Computed values

Compound; Space group; Case; Functional; E_strain [meV per atom]; Average in-plane normal stress (+ tensile, − compressive) [GPa]
CdSnSi₂O₆; C2/c, no. 15; (001) plane strained biaxially by +2.4%, remaining dimensions unchanged; SevenNet-l3i5 (machine-learned potential); 8.319; 3.848